{"formula": "inverse spinel nickel aluminate", "sg": "Imma", "xc": "r2SCAN+U", "maximum on-site magnetic moment [μ_B]": 1.67, "magnetization [T]": 0.00, "lowest energy among non-FM spin configurations, referenced to FM [meV per magnetic atom]": -7}
{"formula": "CrGa₂O₅", "sg": "P2/m", "xc": "r2SCAN+U", "remark": "the magnetic order is undecided", "maximum on-site magnetic moment [μ_B]": 2.03, "magnetization [T]": 0.28, "absolute spin polarisation at the Fermi level [%]": 100, "lowest energy among non-FM spin configurations, referenced to FM [meV per magnetic atom]": 0.0}
{"formula": "Co₃V₅Y", "sg": "Pmma", "xc": "r²SCAN", "remark": "the magnetic order is undecided", "maximum on-site magnetic moment [μ_B]": 1.49, "magnetization [T]": 0.20, "absolute spin polarisation at the Fermi level [%]": 33}
{"formula": "YCo", "sg": "Pnma", "xc": "r²SCAN", "maximum on-site magnetic moment [μ_B]": 1.48, "magnetization [T]": 0.00, "absolute spin polarisation at the Fermi level [%]": 0.00, "lowest energy among non-FM spin configurations, referenced to FM [meV per magnetic atom]": -32, "lab value": "YCo (amorphous): saturation moment per atom 0.3 μB (film, 4.2 K)"}